* CaF2-type PtGa2, -3% isotropic strain within the (110) plane: DFT-PBEsol (remark: doubtful) E_strained − E_unstrained 15.82 meV per atom
* body-centered tetragonal In, +2.4% axial strain in the [100] direction: PBE+D3 (remark: doubtful: the k-mesh, or the interpolation on it, may be too coarse) E_strained − E_unstrained 0.057 meV per atom, uniaxial stress (tension positive) 0.290 GPa
* MgGeN2 (P3m1), -1.5% isotropic strain within the (0001) plane: PBE+D3 E_strained − E_unstrained 5.640 meV per atom, ⟨σ∥⟩ (tension positive) -4.956 GPa
* cubic Li2S, +1.2% isotropic strain within the (111) plane: SevenNet-0 (machine-learned potential) E_strained − E_unstrained 1.103 meV per atom, ⟨σ∥⟩ (tension positive) 0.928 GPa
* rock-salt LaSe, +0.5% isotropic strain within the (001) plane: PET-OMat-S (machine-learned potential) E_strained − E_unstrained 0.800 meV per atom, ⟨σ∥⟩ (tension positive) 0.884 GPa
* marcasite-type RuAs2 (Pnnm), +2% equibiaxial strain in (001), other strain components zero: DFT-PBEsol E_strained − E_unstrained 18.33 meV per atom, ⟨σ∥⟩ (tension positive) 8.523 GPa
* hexagonal close-packed Re, -2.4% isotropic strain within the (0001) plane: PET-MAD-S 1.6 (machine-learned potential) E_strained − E_unstrained 29.68 meV per atom, ⟨σ∥⟩ (tension positive) -14.99 GPa
* InGaN2 (P3m1), -3% isotropic strain within the (0001) plane: DFT-PBE E_strained − E_unstrained 23.51 meV per atom, ⟨σ∥⟩ (tension positive) -9.374 GPa